Computed values

ZrHfO4 in Pc, Si_Hf–F_O complex, polar orthorhombic phase, alternating Hf and Zr (001) planes, -1 charge state, 4-fold coordinated O site, C1 symmetry by DFT (r2SCAN) → ⟨d(Si–O)⟩ over 2 O neighbors of the defect Si 1.758 Å, bond length r(F–Hf) in the defect centre 2.101 Å, net spin magnetic moment 0 μB